DFT results

tetragonal PtNi4Cu4(110) slab (I4/mmm, tetragonal), film 10.7 angstroms in thickness | rVV10 | calculated band gap 0.00 eV
tetragonal Ti2VFe (P4/mmm, tetragonal) | PBEsol | lowest q = 0 optical phonon frequency ν_opt (minus sign if imaginary) 170.9 cm⁻¹